Calculated properties

[HSE06] nitrogen substituting for oxygen in amorphous InGaZnO4 generated with a cooling rate of 270 K/ps, O site coordinated by one Ga (1.87 Å), two Zn (2.03, 2.05 Å) and one In (2.26 Å) in the pristine host (remark: a learned potential made the glass; not checked against measurements, and a related check on crystals missed; one site in one model): incorporation energy of ½N2 into the O vacancy (initial charge 0, final charge -1, Fermi energy at the CBM, negative if exothermic) = -0.43 eV, incorporation energy of ½N2 into the O vacancy (initial charge +2, final charge -1, Fermi energy at the CBM, negative if exothermic) = 0.06 eV